## Ba2MgGa3Al4 (P-4m2)
r2SCAN results
volume-normalised absorption cross-section of a small spherical particle in water over 400–700 nm: 11 μm²/μm³
volume-normalised absorption cross-section of a small spherical particle in water over 700–1350 nm: 4.8 μm²/μm³

## RhCaSrP (No. 38)
r2SCAN results
volume-normalised absorption cross-section of a small spherical particle in water over 400–700 nm: 18 μm²/μm³
volume-normalised absorption cross-section of a small spherical particle in water over 700–1350 nm: 2.9 μm²/μm³